Compound, Method, Remark, Refractive index at 1550 nm
amorphous Sb36Te64, r2SCAN with HSE06's shift, a learned potential made the glass, 4.744
amorphous Si26Te74, r2SCAN with HSE06's shift, a learned potential made the glass, 3.247